First-principles data

## NbW5Mo2 (I4/mmm), neutral Nb-on-Mo antisite, 32-atom cell, from the pure elements
HSE06 hybrid DFT results
remark: doubtful: it includes the strain energy of another functional's geometry
E$_f$: -0.22 eV